Task: estimate the r2SCAN (on a learned potential's structure) result for the Σ5(310) grain boundary of Cu doped interstitially with S at site 1.
Answer: area-specific resistance 0.9259 fΩ m²

Q: What does PET-MAD (a learned potential) give for the Σ11(113) Ir GB co-doped with P at the small-volume substitutional site and H at interstitial position 2?
A: The GB segregation energy E_seg per defect is -0.363 eV, the GB energy is -0.489 J/m2 and the excess volume Vex is 1.24 angstrom.